Computed values

strontium gold silicide (SrAuSi) [#194] by DFT-HSE06 -> electronic density of states near the Fermi level (within about 0.2 eV) 0.586 states/eV per atom
A15 Mo3Pt [#223] by DFT-r2SCAN -> longitudinal sound velocity v_l (polycrystalline) 5.585 km s⁻¹, polycrystalline transverse sound velocity 2.618 km s⁻¹, Debye temperature Θ_D from the average sound velocity 351.7 K
intermetallic TiCu2 [#191], on the lattice of TiAg2 by DFT (LDA) -> electronic density of states near the Fermi level (within about 0.2 eV) 0.939 states/eV per atom, Fermi velocity averaged over the Fermi surface 3.398 10⁵ m/s
titanium gold boride (TiAuB) [#164] by DFT-r2SCAN -> theoretical E_g 0.00 eV
AgGe [Cmcm] by DFT-HSE06 -> theoretical E_g 0.00 eV
MgCdHgCuO4 [#8] by DFT-PBEsol -> ΔH_f -1.04 eV/atom
lithium tetraiodoaluminate (LiAlI4) [#82] by N12 (remark: doubtful: it relaxed to a cell whose proportions differ from the given one's by over 8%) -> directional harmonic mean hole mass ⟨1/m_h*⟩⁻¹ 2.025 m₀, Voigt–Reuss–Hill shear modulus 1.67 GPa, modulus of elasticity (Hill average) 3.77 GPa, elastic tensor component C11 3.34 GPa, elastic tensor component C12 -0.40 GPa
intermetallic W3Fe5 [#123], at 3 GPa by DFT-PBEsol -> min. optical phonon freq. at Γ (imag. as negative) 83.28 cm-1
Ga2BiSbS4 [#3] by r²SCAN+rVV10 (remark: doubtful: it includes the strain energy of another functional's geometry) -> E_mix (ref. GaBiS2 and GaSbS2, both P2/c) -1.878 meV per atom
Ag2PbSeTe2 [Cmc21] by DFT-r2SCAN -> atomic volume 32.7 Å3/atom
intermetallic TiIrCoIn [#216] by DFT-PBEsol -> ΔH_f -0.40 eV/atom
titanium niobium oxide (TiNbO4) [#119], +1% uniaxial strain along [001] by PBEsol+DMFT -> long-time d-shell moment in the paramagnet (maximum over sites) 0.771 Bohr magnetons, instantaneous d-shell moment (maximum over sites) 1.355 Bohr magnetons, ratio of the quasiparticle effective mass to the band mass 3.341